Calculated properties

We ran DSH on InHCl in Immm and found that its calculated band gap Eg is 4.2 eV.
We ran DFT-HSE06 on Ca₂SnTe₃ in P3̄m1 and found that its calculated band gap Eg is 1.8 eV.